DFT results

We ran HSE06 hybrid DFT on Cd2HgAsI3 (Pm) and found that its calculated Eg is 1.71 eV.

We ran AM05 on cobalt monosilicide (P6_3/mmc) and found that its density of states within about 0.2 eV of the Fermi energy is 0.499 states/eV per atom and its mean Fermi velocity ⟨vF⟩ is 5.301 10⁵ m/s.

We ran r2SCAN meta-GGA on scheelite-type hafnium silicate (-2.4% biaxial strain parallel to (110)) and found that its strain energy Es is 16.68 meV/atom and its average in-plane stress (tensile positive) is -11.65 GPa.

When manganese thiochromite (P-1) is calculated with vdW-DF2 (remark: doubtful: it includes the strain energy of another functional's geometry), the E_f is -0.73 eV atom⁻¹.